{"formula": "Hf₂Si₂O₅N₂ glass", "case": "reaction Si-N + HBr → Si-Br + H-N of one molecule with one Si-N bond, at one 1.78 Å bond picked for a low transition state, with the attacked Si bonded to 2 O and 2 N, and the leaving N to 1 Si and 3 Hf at angles of 98°, 112° and 136° to the bond, with the molecule beside it, before it reacts", "xc": "r2SCAN+rVV10", "remark": "a learned potential made the glass; other bonds change too", "Si···N separation of the attacked centre and the leaving atom [Å]": 1.77, "Si–Br_mol distance at the attacked Si [Å]": 4.48, "separation of the migrating hydrogen from the molecule-derived bromine [Å]": 1.45, "N(leaving)–H(transferred) distance [Å]": 3.32}
{"formula": "Si₂N₂O glass", "case": "reaction Si-N + H2S → Si-SH + H-N of one molecule with one Si-N bond, once reacted, for a typical 1.73 Å bond whose attacked Si has 1 O and 3 N neighbours and whose leaving N has 3 Si neighbours at 108° and 111° to the bond", "xc": "r2SCAN+rVV10", "remark": "a learned potential made the glass; the attacked bond doesn't fully break", "Si···N separation of the attacked centre and the leaving atom [Å]": 1.95, "Si–S_mol distance at the attacked Si [Å]": 2.22, "separation of the migrating hydrogen from the molecule-derived sulfur [Å]": 3.22, "N(leaving)–H(transferred) distance [Å]": 1.04}